Calculated properties

Q: What does DFT (LDA) give for CdHgSTe [R3m, #160] ((10-10)-plane biaxial strain: +1.5%)?
A: The E_strain is 2.535 meV atom⁻¹ and the avg. in-plane stress (+ = tension) is 0.991 GPa.